According to r2SCAN+rVV10, Rb3Zr8W44Bi8 (P4/mmm) (no spin) has a formation energy per atom of 0.0 eV atom⁻¹.

According to DFT-r2SCAN, Ni7Ge3 (#15) has a formation energy per atom of -0.2 eV atom⁻¹.

At the r2SCAN+rVV10 level, TiSi7C8 (#216) shows a formation energy per atom of -0.3 eV atom⁻¹.

At the BEEF-vdW level, LiIr2Si (#225) shows a formation energy per atom of -0.7 eV atom⁻¹.

At the r2SCAN+U level, YFeSb2O6 (P-31c) shows a formation energy per atom of -2.1 eV atom⁻¹.

According to DFT-r2SCAN, Heusler Pd2HfAl (Fm-3m) has a formation energy per atom of -0.8 eV atom⁻¹.

According to DFT-r2SCAN, Hf2Nb3Si4 (#62) has a formation energy per atom of -0.9 eV atom⁻¹.

At the r2SCAN+rVV10 level, Mg3HgSe3S (#160) shows a formation energy per atom of -1.2 eV atom⁻¹.